Computed values

crystal, system, functional, remark, lower bound on the magnitude of the TS imaginary frequency [cm^-1]
α-cristobalite SiO2(101) with 4.9 single silanols per nm², "etch step (*O)2Si(OH)2 + HCOOH(g) → (*O)Si(OCHO)(OH)2 + *OH (HCOOH breaking the Si-O back bond; once the site has reacted with 1 H2O), 1.63 nm² cell", r2SCAN+rVV10, so low a frequency is only rough, 94
H/Si(100)-(2×1) with one H at each end of every dimer, "reaction Si-H* + ZrCl4 → Si-Cl* + ZrHCl3 (ligand's swap with surface hydrogen), computational cell spanning 1.18 nm^2", r2SCAN+rVV10, so low a frequency is only rough, 29